- α-quartz SiO2 (space group P3221), C on Si's site next to Mg on Si's site, in its lowest form at each charge: HSE06 hybrid DFT (remark: not checked against measurements) relaxation volume in charge state -1 with the Fermi level at the valence band maximum 15.5 Å^3, Ω_rel for q = -1 with EF at the conduction-band minimum -1.4 Å^3
- dissociative loss of acac from Al(acac)Cl2* to AlCl2* and acac* on the Al-terminated NiAl(100) face, acac: acetylacetonate: harmonic transition-state theory on optB88-vdW//rev-vdW-DF2 (remark: the same calculation in rev-vdW-DF2 missed its lab check on barriers; an adsorbate has partly split; DFT didn't follow the whole path) log10(k1/s⁻¹), forward step, T = 200 °C 4.2, log10(k1/s⁻¹), forward step, T = 300 °C 5.8, log10(k1/s⁻¹), forward step, T = 400 °C 7.0
- HF2⁻-induced splitting of the Si–N bond of the water-solvated silicon nitride cluster Si(NH2)2(OH)-NHSiH3, 6 additional explicit water molecules, 1 M etchant, associative mechanism: ωB97M-V/SMD//B3LYP-D4 (remark: this method missed its lab check) electronic energy of the reactant complex relative to the isolated reactants -55.5 kJ/mol, electronic energy of transition state 1 (silicon–fluorine bond formation) referenced to the infinitely separated reactants -48.4 kJ/mol, electronic energy ΔE of the first intermediate (an adduct) with the separated reactants as zero -106.8 kJ/mol, TS2 electronic energy (3 × H transfer, vs. free reactants) -23.8 kJ/mol, electronic energy ΔE of intermediate 2 (adduct) referenced to the free reactants -60.6 kJ/mol, third-step (Si–N bond scission) transition-state electronic energy relative to the reactants at infinite separation -50.8 kJ/mol
- amorphous HfO2 with 6.7 OH per nm², F atom (bonded to Si; accepting an H bond from O) of intact adsorbed SiF2, coverage 0.84 per nm²: r²SCAN+rVV10 (remark: one small patch, and a learned potential made the glass) internuclear distance of the fluorine-silicon bond 1.66 Å, hydrogen-bond distance to the H of the donor O–H group 1.88 Å, height above the topmost non-hydrogen atom of the adsorbate-free surface 1.3 Å
- NbC (space group Fm-3m), Ta at the Nb position: optB86b-vdW on r²SCAN geometries (remark: not checked against measurements) dissolution energy of Ta with elemental bulk Ta and Nb as reference states -0.12 eV
- ferroelectric Pca2_1 ZrO2(001) film sandwiched between Zr(0001) electrodes under short-circuit conditions, 8-cation-layer monodomain film, sharp interfaces, hcp Zr electrodes strained to the film lattice, P referenced to cubic fluorite: PBEsol on r²SCAN+rVV10 geometries (remark: the same calculation in r2SCAN+rVV10 missed its lab check; the electrode is strained by up to 6.2%; an electrode reconstructed; includes any change in the interface's bonding) change in electron barrier height on polarisation reversal (pointing away from the electrode minus towards it) 0.14 eV
- HCOOH* dissociation into HCO* and OH* on Mo(110) with 7.1 preadsorbed CO per nm², cell cross-section 1.12 nm^2: harmonic transition-state theory on optB88-vdW//rev-vdW-DF2 (remark: the same calculation in rev-vdW-DF2 missed its lab check on clean surfaces' barriers) log10(k1/s⁻¹), forward step, T = 200 °C 10.5, log10(k1/s⁻¹), forward step, T = 300 °C 11.0, log10(k1/s⁻¹), forward step, T = 400 °C 11.4
- ordered Hf0.5Zr0.5O2 (space group Pc), C at the O position, O site, 1 Hf + 2 Zr neighbours at a mean 2.11 Å, net moment 0 μB at charge 0 and 1 μB at charge -1, metastable form at charge -1: HSE06 hybrid DFT (remark: one charge is never the lowest (negative U); a lower electronic state was found; one vibration describes it poorly; from an extrapolated curve; such barriers missed their lab check, and real ones can be far lower) classical electron capture barrier at charge 0 from the configuration coordinate diagram 0.08 eV, Marcus barrier for conduction-band electron capture by the 0 charge state 0.00 eV
- AlN(0001), with three F for every four top Al atoms, surface Al atom (bonded to 3 N; 2.0 Å below the adsorbate-free surface's top heavy atom) beside reacted ZnEt2 (split into C2H5Zn (on F) and C2H5 (on Al)), coverage 1.00 per nm²: r²SCAN+rVV10 (remark: the slab has an unscreened polarization field; other products may be lower) Al-N bond length (min) 1.82 Å, longest Al–N bond 1.83 Å
- rock-salt MgO, Ti–N defect pair (Ti_Mg–N_O), q = +2, S = 1/2, approximately C_2v symmetry: DD-PBE0 on HSE06 geometries combined contribution of all magnesium atoms to the net spin magnetisation 0.05 electrons, combined contribution of all nitrogen atoms to the net spin magnetisation 0.78 electrons, combined contribution of all oxygen atoms to the net spin magnetisation 0.19 electrons, combined contribution of all titanium atoms to the net spin magnetisation -0.02 electrons
- gas-phase ion-pair formation e⁻ + In(NMe2)2 → In(NMe2)⁻ + NMe2⁺ (rearranged) + e⁻: B2GP-PLYP-D3(BJ)//ωB97X-D3(BJ) (remark: not checked against measurements) thermodynamic threshold energy at 0 K 6.22 eV
- CaO (space group Fm-3m), tensile loading in the [111] direction, uniaxial stress state: r2SCAN meta-GGA (remark: past the first instability in r2SCAN) volumetric strain at a tensile strain of 50% 61.0 %
- gas-phase reaction Cu(iPr-amd) + Cl → Cu(CH3CH(CH3)NC(CH2)NCH(CH3)CH3) + HCl, iPr-amd: N,N'-diisopropylacetamidinate: ωB97M-V//ωB97X-D3(BJ) (remark: this method missed its lab check on transition metals' reaction enthalpies) ΔH_rxn at 298 K -26.8 kJ/mol, reaction Gibbs energy ΔrG at 100 °C and 1 bar -35.2 kJ/mol, reaction Gibbs energy ΔrG at 200 °C and 1 bar -37.7 kJ/mol, reaction Gibbs energy ΔrG at 300 °C and 1 bar -40.3 kJ/mol, reaction Gibbs energy ΔrG at 400 °C and 1 bar -43.0 kJ/mol
- SiH3SiH2SiH2* → SiH2SiH2* + SiH3* on the Sc/Si-terminated ScSi(010) surface (lattice parameters c < a < b): r²SCAN+rVV10//rev-vdW-DF2 (remark: the same calculation in rev-vdW-DF2 missed its lab check; an adsorbate has partly split) Ea from the adsorbed reactant 0.42 eV
- transfer of the cyclo-CCHCHCHCH ligand from the Ir adatom of Ir(cyclo-CCHCHCHCH)* to the Ir(211) surface: harmonic transition-state theory on rev-vdW-DF2 (remark: this method missed its lab check on barriers; an adsorbate's ring lies on the surface, and has nearly left its metal) log10(k1/s⁻¹), forward step, T = 200 °C -1.5, log10(k1/s⁻¹), forward step, T = 300 °C 1.1, log10(k1/s⁻¹), forward step, T = 400 °C 2.9
- NH2/NH-terminated β-Si3N4(0001) (6.0 NH2 nm⁻², 6.0 NH nm⁻²), band of the N-H stretch of weakly hydrogen-bonded NH bonded to two Si (one mode per cell) at the reacting site before the step N-H* + Ru(EtCp)(dmpd) → N-Ru(EtCp)* + Hdmpd (dmpd = 2,4-dimethylpentadienyl), supercell cross-section 1.5 nm²: DFT (PBEsol) average length of the bonds undergoing the stretching vibration 1.040 Å
- Ge(100)-(2×1)-H with singly H-terminated dimer atoms, reaction Ge-H* + MgCp2 → Ge-C5H5* + MgH(C5H5) (ligand's swap with surface hydrogen), periodic surface cell, 1.28 nm²: r²SCAN+rVV10 d_Ge-C (new bond, final state) 2.04 Å
- amorphous-phase Ga2O3, O atom (neighbours Ga at 1.82 Å (which has 4 O), Ga at 1.94 Å (5 O), Ga at 1.98 Å (6 O); 2.28 Å from the defect) at an O vacancy (charge +2; the missing O was bonded to 3 Ga; nearest metals Ga at 2.1 Å, Ga at 2.1 Å, Ga at 2.2 Å, Ga at 3.1 Å and Ga at 3.1 Å): LAK ΔSCF on r²SCAN geometries (remark: not checked against measurements; a learned potential made the glass; without the cell's charged background, about 0.2 eV higher per unit of positive charge) O 1s core-level binding energy shift relative to the O average in the defect-free film 0.75 eV
- a Ge dangling bond (backed by three Ge) near the interface of GeO2 on Ge(110), 0.7 Å into the Ge from interface 2, Fermi level at the VBM of Ge, against H2 molecules: HISS (remark: one site in one model; not checked against measurements) formation energy in charge state +1, referenced to the H-passivated site 1.04 eV, formation energy in charge state 0, referenced to the H-passivated site 0.89 eV, formation energy in charge state -1, referenced to the H-passivated site 1.30 eV
- Ni single adatom on one-layer WS2, 1.5% biaxial stretch: HSE06//r²SCAN+rVV10 (remark: the same calculation in r2SCAN+rVV10 missed its lab check on barriers) adatom migration barrier for hopping in the most favorable direction 0.817 eV
- 4H-SiC (space group P63mc), Au on Si's site, 4H polytype, charge 0, spin 3/2, on the hexagonal site of Si, about C3v symmetry, nucleus: C with 4 Si at 1.87 to 1.89 Å, 4.77 Å from the atom with the most spin, mean of 6 alike: r²SCAN on HSE06 geometries Voronoi spin population of the atom 0.042 electrons
- monoclinic ZrO2 (space group P2_1/c), Pt at the Zr position, charge +1, spin 1/2, about C1 symmetry, nucleus: Pt with 6 O at 1.93 to 2.10 Å, part of the defect, 1.93 Å from the atom with the most spin: HSE06 hybrid DFT (remark: transition-metal guests' couplings missed their lab check; the orbital term is left out, and may be large) axial component (A∥ − A_iso)/2 of the ¹⁹⁵Pt hyperfine tensor -126 MHz
- amorphous InGaO_x (In/Ga = 3/1), In atom (bonded to 6 O; to 5 O without the defect; 2.49 Å from the defect) at two interstitial H from a split H2 (charge 0; as one H on metal and a hydroxyl; the metals nearest to either H are In at 1.9 Å, In at 2.4 Å, Ga at 2.4 Å, In at 2.5 Å and In at 2.9 Å): LAK on r²SCAN geometries (remark: such values missed their lab check, which had only other elements; a learned potential made the glass) nuclear quadrupole interaction constant C_Q(¹¹⁵In) -150 MHz
- corundum (Al2O3), Si–Ge defect pair (Si_Al–Ge_Al), charge +1, spin 1/2, about C1 symmetry, nucleus: O with 3 Al at 1.85 to 2.00 Å and 1 Ge at 1.87 Å, 1.87 Å from the atom with the most spin: DD-PBE0 on HSE06 geometries (remark: this charge is never the stable one) ¹⁷O isotropic hyperfine coupling constant -99.5 MHz, anisotropic part b of the ¹⁷O hyperfine interaction (A∥ = a_iso + 2b) -14.9 MHz, Voronoi spin population of the atom 0.084 electrons